Simulation summary

[r²SCAN+rVV10] 4H-SiC(000-1) surface with each topmost C atom terminated by one H atom, etch step H(g) → H (on the site's own C), with the surface's Si-C (the named bond) parted, which frees CH4 (the first reaction of H• near the C-Si back bond of (*Si)CH3; once the site has reacted with 2 H2), simulation cell of 0.98 nm² (remark: on the hexagonally stacked one of this polytype's two terraces): product C-H bond length (new bond) = 1.09 Å
[r²SCAN+rVV10] diamond(100)-(2×1), with one H on each dimer atom, etch step (*C)CH3 → *CH + CH2(g) (CH2 leaving; once the site has reacted with 2 H2), 1.01 nm² cell (remark: may include the relief of strain in an etched pit): product C-H bond length (new bond) = 1.06 Å